Calculated properties

PBEsol ΔSCF on r²SCAN+rVV10 geometries gives a surface Zn atom (bonded to 4 O, and to O of the adsorbate; 1.1 Å below the adsorbate-free surface's top heavy atom) beside adsorbed atomic O on hydroxylated (0001) slab of wurtzite ZnO (bridging OH: 5.6 nm⁻²) (coverage 0.92 per nm²) (remark: the slab has an unscreened polarization field; the slab's own field lowers the top's lines by roughly 0.2 eV against the substrate's; a bond of the surface opens) a Zn 2p3/2 core-level shift with respect to the substrate line of 0.18 eV.